Computed values

r²SCAN+rVV10 run on monoclinic TlSrZnBr₅ (C2/c) finished: Bader volume averaged over Tl sites = 34.6 Å³, Bader volume averaged over Sr sites = 19.5 Å³, Bader volume averaged over Zn sites = 13.9 Å³, Bader volume averaged over Br sites = 41.9 Å³
r²SCAN+rVV10 run on trigonal Cs₃Bi₂Cl₉ (P-3m1) finished: Bader volume averaged over Cs sites = 39.3 Å³, Bader volume averaged over Bi sites = 19.8 Å³, Bader volume averaged over Cl sites = 33.8 Å³
r²SCAN+rVV10 run on rhombohedral Rb₃La₃ZrSe₈ (R-3m) finished: Bader volume averaged over Rb sites = 29.0 Å³, Bader volume averaged over La sites = 22.4 Å³, Bader volume averaged over Zr sites = 14.0 Å³, Bader volume averaged over Se sites = 40.1 Å³
r²SCAN+rVV10 run on RbNaVTe3 (Cmcm) finished: Bader volume averaged over Rb sites = 32.8 Å³, Bader volume averaged over Na sites = 10.2 Å³, Bader volume averaged over V sites = 12.5 Å³, Bader volume averaged over Te sites = 53.2 Å³
r2SCAN meta-GGA run on MgAg6Au (P4/mmm) finished: Bader volume averaged over Mg sites = 6.2 Å³, Bader volume averaged over Ag sites = 18.8 Å³, Bader volume averaged over Au sites = 20.1 Å³
r2SCAN meta-GGA run on HfNbRu2 (P4/mmm) finished: Bader volume averaged over Hf sites = 12.5 Å³, Bader volume averaged over Nb sites = 13.8 Å³, Bader volume averaged over Ru sites = 19.4 Å³
r2SCAN meta-GGA run on tetragonal V₅Cr₄Al (P4/mmm) finished: Bader volume averaged over V sites = 12.0 Å³, Bader volume averaged over Cr sites = 14.1 Å³, Bader volume averaged over Al sites = 15.0 Å³
r2SCAN meta-GGA run on monoclinic Pd₅Pt₂Ga₃ (C2/m) finished: Bader volume averaged over Pd sites = 15.6 Å³, Bader volume averaged over Pt sites = 18.2 Å³, Bader volume averaged over Ga sites = 11.0 Å³
r2SCAN meta-GGA run on monoclinic Li₂PbSiSe₄ (Cm) finished: Bader volume averaged over Li sites = 4.0 Å³, Bader volume averaged over Pb sites = 26.9 Å³, Bader volume averaged over Si sites = 8.0 Å³, Bader volume averaged over Se sites = 36.7 Å³
r2SCAN meta-GGA run on trigonal Li₂TcF₆ (P-31m) finished: Bader volume averaged over Li sites = 2.9 Å³, Bader volume averaged over Tc sites = 10.3 Å³, Bader volume averaged over F sites = 12.9 Å³
r²SCAN+rVV10 run on monoclinic C₁₃H₉BrF₃N (P2₁/m) finished: Bader volume averaged over C sites = 8.9 Å³, Bader volume averaged over H sites = 6.3 Å³, Bader volume averaged over N sites = 14.9 Å³, Bader volume averaged over Br sites = 34.3 Å³, Bader volume averaged over F sites = 15.6 Å³
r²SCAN+rVV10 run on orthorhombic PtPS (Pbcn) finished: Bader volume averaged over Pt sites = 20.8 Å³, Bader volume averaged over P sites = 13.9 Å³, Bader volume averaged over S sites = 20.9 Å³
r²SCAN+rVV10 run on hexagonal Ba₂Sr₃Sb₃ (P6₃/mcm) finished: Bader volume averaged over Ba sites = 29.0 Å³, Bader volume averaged over Sr sites = 26.0 Å³, Bader volume averaged over Sb sites = 56.5 Å³
r2SCAN meta-GGA run on rhombohedral LaCoNi₂Ga₄ (R-3m) finished: Bader volume averaged over La sites = 23.8 Å³, Bader volume averaged over Co sites = 11.9 Å³, Bader volume averaged over Ni sites = 14.8 Å³, Bader volume averaged over Ga sites = 15.8 Å³
r2SCAN meta-GGA run on trigonal Er₂O₂S (P-3m1) finished: Bader volume averaged over Er sites = 13.2 Å³, Bader volume averaged over O sites = 13.5 Å³, Bader volume averaged over S sites = 25.6 Å³
r2SCAN meta-GGA run on hexagonal ScPtGe (P-62m) finished: Bader volume averaged over Sc sites = 10.5 Å³, Bader volume averaged over Pt sites = 24.1 Å³, Bader volume averaged over Ge sites = 17.4 Å³
r2SCAN meta-GGA run on tetragonal Sc₂Co₅AlB₂ (P4/mbm) finished: Bader volume averaged over Sc sites = 9.4 Å³, Bader volume averaged over Co sites = 13.7 Å³, Bader volume averaged over Al sites = 7.0 Å³, Bader volume averaged over B sites = 8.2 Å³
r2SCAN meta-GGA run on monoclinic Cu₃Au₂Ga₂ (C2/m) finished: Bader volume averaged over Cu sites = 11.9 Å³, Bader volume averaged over Au sites = 19.3 Å³, Bader volume averaged over Ga sites = 12.8 Å³
r²SCAN+rVV10 run on rhombohedral Fr₆SnBr₈ (R-3) finished: Bader volume averaged over Fr sites = 43.3 Å³, Bader volume averaged over Sn sites = 23.7 Å³, Bader volume averaged over Br sites = 43.2 Å³
r²SCAN+rVV10 run on monoclinic C₆H₆CuN₂O₄ (C2/c) finished: Bader volume averaged over Cu sites = 9.3 Å³, Bader volume averaged over C sites = 8.9 Å³, Bader volume averaged over O sites = 15.5 Å³, Bader volume averaged over N sites = 13.5 Å³, Bader volume averaged over H sites = 5.1 Å³
r2SCAN meta-GGA run on tetragonal MgAg₄Ga₂ (I4/mmm) finished: Bader volume averaged over Mg sites = 7.7 Å³, Bader volume averaged over Ag sites = 21.4 Å³, Bader volume averaged over Ga sites = 15.6 Å³
r²SCAN+rVV10 run on C13H17N3O4 (P-1) finished: Bader volume averaged over C sites = 8.1 Å³, Bader volume averaged over H sites = 5.6 Å³, Bader volume averaged over O sites = 17.8 Å³, Bader volume averaged over N sites = 10.3 Å³
r2SCAN meta-GGA run on monoclinic Ba₈Mn₃N₈ (C2/m) finished: Bader volume averaged over Ba sites = 27.7 Å³, Bader volume averaged over Mn sites = 20.3 Å³, Bader volume averaged over N sites = 18.2 Å³
r²SCAN+rVV10 run on tetragonal La₅P₄S (I4/mmm) finished: Bader volume averaged over La sites = 22.4 Å³, Bader volume averaged over P sites = 32.5 Å³, Bader volume averaged over S sites = 29.7 Å³